{"compound": "cubic gallium monoarsenide", "system": "Hf at the Ga position, charge state q = 0, spin S = 1/2, defect density 1×10²⁰ cm⁻³", "method": "r²SCAN + T-matrix and Boltzmann transport", "remark": "this method missed its lab check; leaves out scattering by the defect's spin or reorientation; the force constants are rough; sensitive to a small gap between the defect's levels", "average phonon-defect scattering rate at 0.5 THz due to the mass difference only [ns⁻¹]": 0.029, "average phonon-defect scattering rate at 1 THz due to the mass difference only [ns⁻¹]": 0.76, "average phonon-defect scattering rate at 1.5 THz due to the mass difference only [ns⁻¹]": 14, "average phonon-defect scattering rate at 2 THz due to the mass difference only [ns⁻¹]": 59, "average phonon-defect scattering rate at 3 THz due to the mass difference only [ns⁻¹]": 22, "average phonon-defect scattering rate at 4 THz due to the mass difference only [ns⁻¹]": 7.5}
{"compound": "amorphous In-Ga-Zn oxide (In:Ga:Zn = 1:4:1)", "system": "In atom (bonded to 6 O; 2.91 Å from the defect) at interstitial H (charge -1; as H on metal; nearest metals Ga at 1.5 Å, Ga at 2.6 Å, Ga at 2.6 Å, In at 2.9 Å and Zn at 3.2 Å)", "method": "r2SCAN", "remark": "such values missed their lab check, which had only other elements; a learned potential made the glass; usually not the lowest form at this charge; includes a lasting rearrangement of the glass", "nuclear quadrupole interaction constant C_Q(¹¹⁵In) [MHz]": -132, "quadrupolar asymmetry parameter ηQ": 0.84}